Within PBEsol on HSE06 geometries, an O vacancy (charge +2; 6.7 Å into the amorphous Al2O3 from the interface; nearest its centre are Al at 2.2 Å, O at 2.3 Å and O at 2.5 Å) in a stack of Al2O3 on Si(001) (remark: atoms' shifts narrowly missed their lab check; one small model of the interface; includes a wider rearrangement of the stack; atoms move off their sites) is found to have an initial-state O 1s core-electron binding energy shift (ΔCEBE) induced by the defect on one atom lying 3.1 Å from its centre, the higher in value of 2 classes at that radius of 0.70 eV, a change in initial-state Al 2p binding energy caused by the defect at one atom 3.1 Å from its centre of 0.94 eV, a change in initial-state Al 2p binding energy caused by the defect at one atom 3.2 Å from its centre of 1.24 eV and a defect-induced initial-state Al 2p binding-energy shift averaged over 2 atoms 3.4 Å from the defect center of 0.49 eV.
Within PBEsol on r2SCAN geometries, H on O's site (1.7 Å into the monoclinic HfO2(010) from the electrode's outer plane; nearest its centre are H at 0.0 Å, Pt at 1.6 Å and Hf at 2.3 Å) in a stack of monoclinic HfO2(010) film contacted on both sides by Pt(111) (remark: atoms' shifts narrowly missed their lab check; one small model of the interface) is found to have a change in initial-state O 1s binding energy caused by the defect at one atom 3.5 Å from its centre of 0.14 eV, a change in initial-state Hf 4f binding energy caused by the defect at one atom 3.6 Å from its centre of 0.02 eV and a change in initial-state Pt 4f binding energy caused by the defect at one atom 3.6 Å from its centre of 0.02 eV.